Computed values

Mg₄GeSiO₈ (P3m1) / rigid-ion Morse (force field) / lowest optical-branch frequency at the BZ center (negative for an imaginary mode): 86.54 cm^-1
titanium dioxide-II (Pbcn), uniaxial strain ε = +1% along [001] / PBEsol / lowest optical-branch frequency at the BZ center (negative for an imaginary mode): 141.9 cm^-1